When interstitial F in alpha-quartz SiO2 (P3221) (net spin 0 μB at charge +1 and 1 μB at charge 0, in a metastable form at charge +1) is calculated with r²SCAN (remark: the same atoms are lower as another defect; one vibration describes it poorly; one charge would lose its carrier to a band; from an extrapolated curve; such barriers missed their lab check, and real ones can be far lower), the classical capture barrier from the configuration-coordinate curves (hole capture at charge 0) is 1.04 eV.

When an O atom (neighbours Ga at 1.90 Å (which has 4 O), In at 2.23 Å (5 O), In at 2.26 Å (6 O), In at 2.28 Å (6 O); 3.59 Å from the defect) at an O vacancy with one H 4.2 Å away (charge -1; as H on metal; the missing O was bonded to 1 In and 2 Ga; the metals nearest to the vacant site are Zn at 1.7 Å, In at 1.8 Å, In at 2.3 Å, In at 2.4 Å and Ga at 3.5 Å) in amorphous InGaZnO_x (In/Ga/Zn molar ratio 4/1/1) is calculated with LAK ΔSCF on r2SCAN geometries (remark: not checked against measurements; a learned potential made the glass; metals trap two of the electrons, and in HSE06 such forms are almost never as stable as charge +1; without the cell's charged background, about 0.2 eV higher per unit of positive charge), the core-level O 1s binding-energy shift (relative to its element's mean in the defect-free film) is -0.25 eV.

We ran LC-ωPBE-D3(BJ)/SMD//B3LYP-D4 on water attack on cluster-modeled SnO₂ (Sn(OH)₃-OSn(OH)₃) with Sn-O bond rupture in aqueous solution (extra explicit H2O: 6, medium: pure water, reaction: hydrolysis) (remark: this method missed its lab check; a structure keeps a stray imaginary mode; the metal has fewer neighbors than in many solids, so may react far more easily than its film; the metal may hold too few waters; ωB97M-V's barriers on metals are below measured ones; forms with a further bridge, which can be much lower, were left out) and found that its Gibbs energy barrier at 25 °C (largest rise from the reactants or any minimum reached first) is 57.5 kJ/mol and its log10 of the Eyring rate per bond in s⁻¹ (25 °C, in pure water) is 2.7.

We ran DD-PBE0 on HSE06 geometries on a pair made of a vanadium substitutional on Si and a vacancy on the Si sublattice in 4H-silicon carbide (4H polytype, charge -2, spin 1/2, on the hexagonal site of Si and the quasi-cubic site of Si, about C1 symmetry, nucleus: Si with 4 C at 1.82 to 1.91 Å, 1.82 Å from the atom with the most spin) (remark: the ground state is unsure; the isotropic part lacks core polarization) and found that its isotropic ²⁹Si hyperfine coupling a is 24.4 MHz and its axial ²⁹Si hyperfine coupling b (A∥ = a + 2b) is 0.61 MHz.

We ran r²SCAN on an O atom (bonded to 2 In and 2 Ga; 3.77 Å from the defect) at an O vacancy holding one H (charge +1; as H on metal; the missing O was bonded to 1 In and 2 Ga; nearest metals Ga at 1.8 Å, Ga at 2.0 Å, In at 2.6 Å, In at 3.3 Å and In at 3.3 Å) in amorphous In-Ga mixed oxide with a molar In-to-Ga ratio of 2:1 (remark: not checked against measurements; a learned potential made the glass; without the cell's charged background, about 0.2 eV higher per unit of positive charge; with the core hole its sign may differ) and found that its initial-state O 1s binding-energy shift (relative to its element's mean in the defect-free film) is 0.03 eV and its initial-state O 1s binding-energy shift (relative to the same atom without the defect) is 0.19 eV.

We ran HSE06 on Co on Ti's site in anatase TiO2 (I41/amd) (charge +2, spin 3/2, about C1 symmetry, nucleus: Ti with 6 O at 1.86 to 2.32 Å, 3.13 Å from the atom with the most spin) (remark: hardly checked against measurements for such a metal; a lower, rearranged state exists) and found that its isotropic ⁴⁷Ti hyperfine coupling a is 0.98 MHz and its axial ⁴⁷Ti hyperfine coupling b (A∥ = a + 2b) is -0.08 MHz.

We ran r2SCAN+rVV10//rev-vdW-DF2 on Al(CH₃)₃* → Al(CH₃)₂* + CH₃* on Al/Ir-terminated IrAl(110) with 15.6 Ir/nm² preadsorbed (slab cell with a surface area of 1.02 nm²) (remark: the same calculation in rev-vdW-DF2 missed its lab check on clean surfaces' barriers; an adsorbed state may be short-lived; no saddle, as the path falls straight to the products; a reactant or product has no intact minimum) and found that its energy of the proposed path's top above the separately adsorbed products is 0.15 eV.

We ran r²SCAN on Mg in hcp Ru at the symmetric tilt grain boundary with boundary plane (112̄4) and rotation axis [11̄00] (Ru substitutional site, 1.8 Å off the boundary plane, 1 solute/0.65 nm²) (remark: this method missed its lab check) and found that its segregation energy from a substitutional site in bulk Ru (negative if bound) is -0.53 eV.

We ran ωB97X-D3(BJ) on the gas-phase protonolysis TS for AlH(C₂H₅)₂ + H₂ → AlH₂(C₂H₅) + C₂H₆ (on the singlet potential energy surface) and found that its Al-C distance (breaking bond) is 2.13 Å, its Al-C Mayer bond order (breaking bond) is 0.65, its H-H distance (breaking bond) is 1.04 Å, its H-H Mayer bond order (breaking bond) is 0.41, its Al-H distance (forming bond) is 1.76 Å and its Al-H Mayer bond order (forming bond) is 0.47.

We ran binary-encounter-Bethe (BEB) theory on G0W0 levels//ωB97X-D3(BJ) on gaseous C6F6 (name: hexafluorobenzene) (remark: not checked against measurements) and found that its total electron-impact ionization cross section at 100 eV is 16.3 Å², its total electron-impact ionization cross section at 200 eV is 14.6 Å², its total electron-impact ionization cross section at 500 eV is 9.45 Å² and its total electron-impact ionization cross section at 1000 eV is 5.98 Å².

When a Zn atom (bonded to 4 O at 1.93 to 2.00 Å) in amorphous InGaZnO_x (In/Ga/Zn molar ratio 2/1/2) (quenched structure 6, no defects) is calculated with r2SCAN with semicore states (remark: such values missed their lab check; a learned potential made the glass), the quadrupole coupling C_Q of ⁶⁷Zn is 10.9 MHz.

When a single Cl atom inserted into amorphous Ru₃₇Ta₃₇N₂₆ (in one cell, at the highest saddle of the easiest endless path, with nearby atoms Ru 2.25, Ru 2.26, Ru 2.33, Ru 2.37, Ru 2.44, Ta 2.47 Å away, without zero-point energy) is calculated with PBEsol on rescaled r2SCAN geometries (remark: not checked against measurements; a site's energy may be too low, if the glass itself settled; a most stable site has a host atom moved to another place, and a lower one may have been missed; an unconverged hop may be higher; for H in metallic glasses such barriers are mostly above the measured ones; a learned potential made the glass), the activation energy of diffusion is 3.35 eV.

When the ligand transfer F* + SiHCl(CH3)2 → H* + SiFCl(CH3)2, which hands H to a top Al atom (originally bonded to 5 F) on surface site with coordination number 5 on α-AlF₃(011̄2) (1.92 nm² slab cell) is calculated with transition-state theory on HSE06-D3(BJ)//r2SCAN+rVV10 (remark: r2SCAN+rVV10 missed its lab check on barriers; a lower path may exist), the log10 of the rate of crossing the barrier in s⁻¹ (from the gas at 1 Torr, per free site, 150 °C) is -14.6, the log10 of the rate of crossing the barrier in s⁻¹ (from the gas at 1 Torr, per free site, 250 °C) is -11.9, the log10 of the rate of crossing the barrier in s⁻¹ (from the gas at 1 Torr, per free site, 350 °C) is -10.0, the log10 of the rate constant of crossing the barrier in s⁻¹ (from the adsorbed state, 150 °C) is -13.6, the log10 of the rate constant of crossing the barrier in s⁻¹ (from the adsorbed state, 250 °C) is -8.7 and the log10 of the rate constant of crossing the barrier in s⁻¹ (from the adsorbed state, 350 °C) is -5.3.

We ran r²SCAN on a free-standing (0001) nanofilm (thickness 0.52 nm) of trigonal Al₃Pt₂ (P3̄m1) (5 atomic planes, Al termination top and bottom, bulk-truncated d_12(Al–Pt) = 0.97 Å, 300 K, I ∥ [112̄0]) (remark: not checked against measurements) and found that its ballistic conductance per width is 4.27 G₀/nm, its ballistic conductance per cross-sectional area is 0.637 ×10¹⁵ S/m², its ratio to the bulk's ballistic conductance per area is 1.32 and its ratio to the bulk's conductivity (at the same constant relaxation time) is 1.10.

We ran optB86b-vdW on r2SCAN geometries on vacancy-mediated migration of Ag in cubic ruthenium monosilicide (Pm3̄m) (occupying the Ru lattice site, associated with a missing Ru atom) (remark: not checked against measurements; an upper bound; activation energies built on it missed their lab check) and found that its migration barrier (in all three dimensions) is 3.52 eV and its top of the highest hop in which the guest moves (above the lowest guest-vacancy pair) is 1.66 eV.

When a Ga atom (bonded to 4 O; 3.25 Å from the defect) at an O vacancy (charge +2; the missing O was bonded to 1 In, 2 Ga and 1 Zn; nearest metals In at 2.3 Å, Zn at 2.4 Å, Ga at 2.6 Å, Ga at 2.7 Å and Ga at 3.1 Å) in amorphous InGaZnO_x (In/Ga/Zn molar ratio 3/2/1) is calculated with LAK on r2SCAN geometries (remark: such values missed their lab check; a learned potential made the glass; the sign means little, as η is near 1), the quadrupole coupling C_Q of ⁷¹Ga is -18.9 MHz.